DFT results

[r2SCAN] amorphous InGaZnO₄ with a low mass density of 5.53 g cm⁻³, O atom (bonded to 2 Ga and 1 Zn; 2.94 Å from the defect) at interstitial H (charge -1; as a hydroxyl; nearest metals Zn at 2.4 Å, Zn at 2.4 Å, Ga at 2.5 Å, In at 2.9 Å and Ga at 2.9 Å) (remark: not checked against measurements; a learned potential made the glass; metals trap two of the electrons, and in HSE06 such forms are almost never as stable as charge +1; includes a lasting rearrangement of the glass; without the cell's charged background, about 0.2 eV higher per unit of positive charge; with the core hole its sign may differ): initial-state O 1s binding energy relative to the average for oxygen in the defect-free film = 0.05 eV, initial-state O 1s core-level shift (CLS) from the same atom's binding energy in the pristine structure = 0.06 eV